First-principles data

compound & case & method & remark & ¹⁷O quadrupole coupling constant (C_Q) [MHz] \\
\hline
low-density amorphous InGaZnO$_{4}$ (4.75 g/cm³) & O atom (bonded to 1 In and 2 Ga; 3.31 Å from the defect) at interstitial H (charge +1; as a hydroxyl; nearest metals Ga at 2.6 Å, In at 2.8 Å, Ga at 2.9 Å, Zn at 3.0 Å and Zn at 3.4 Å) & LAK on r2SCAN geometries & such values missed their lab check; a learned potential made the glass & 3.76 \\